Computed values

InGaZnO₄ in the amorphous state, Zn atom (neighbours O at 1.98, 1.98, 2.02 and 2.05 Å; nearest metal Ga at 2.98 Å; 2.67 Å from the defect) at an O vacancy (charge +2; the missing O was bonded to 1 In, 1 Ga and 1 Zn; nearest metals Ga at 2.3 Å, In at 2.5 Å, Zn at 2.7 Å, Ga at 2.7 Å and Ga at 3.2 Å) / HSE06 ΔSCF on r2SCAN geometries (remark: not checked against measurements; a learned potential made the glass; without the cell's charged background, about 0.2 eV higher per unit of positive charge) / Zn 2p binding energy relative to the average for zinc in the defect-free film: 0.65 eV